DFT results

* polar orthorhombic (Pca21) Hf0.5Zr0.5O2, (101) film at +1% biaxial strain, one quasi-random Hf16Zr16O64 cell, uniform polarization reversal with the polar and spacer layers swapping roles: DFT-LDA (remark: the same calculation in r2SCAN+rVV10 missed its lab check; another path to the same state is lower; real films switch at far lower fields) Ec (intrinsic, max. path slope, forward) 20.1 MV/cm, backward intrinsic coercive field (maximum-slope estimate from the switching path) 19.7 MV/cm